According to r²SCAN, a K_i center in ferroelectric LiNbO3 (R3c) (remark: the guest may have taken a host atom's site) has a nearest-neighbour distance d_NN of K (neighbour: O), charge +1 of 2.30 Å.

At the DD-RSH-CAM level, interstitial K in HfZrO4 (P21) (an ordered alloy) (remark: this charge state isn't settled) shows a nearest-neighbour distance d_NN of K (neighbour: O), charge -1 of 2.28 Å, a nearest-neighbour distance d_NN of K (neighbour: O), charge -4 of 2.24 Å and a nearest-neighbour distance d_NN of K (neighbour: O), charge -5 of 2.23 Å.

At the DD-RSH-CAM level, a K_Zr center in polar orthorhombic ZrO2 shows a nearest-neighbour distance d_NN of K (neighbour: O), charge +1 of 2.44 Å and an off-centre displacement of the K atom at charge +1 of 0.45 Å.

According to HSE06, K on Ge's site in alpha-quartz GeO2 (P3121) (remark: this charge state isn't settled) has a nearest-neighbour distance d_NN of K (neighbour: O), charge -3 of 2.52 Å and an off-centre displacement of the K atom at charge -3 of 0.30 Å.

At the r²SCAN level, interstitial K in wurtzite BeO (P63mc) (remark: the guest may have taken a host atom's site; this charge state isn't settled) shows a nearest-neighbour distance d_NN of K (neighbour: O), charge -3 of 2.13 Å.